compound; case; theory; remark; Ea,app (from the gas-phase reactant) [eV]
the reaction Zn(C2H5)2* → Zn(C2H5)* + C2H5* on Mo(110) precovered with 2.3 acac per nm²; 1.75 nm² cell, acac: acetylacetonate; r2SCAN+rVV10//rev-vdW-DF2; "the same calculation in rev-vdW-DF2 missed its lab check on clean surfaces' barriers; the layer has a lower arrangement that the search missed"; -1.30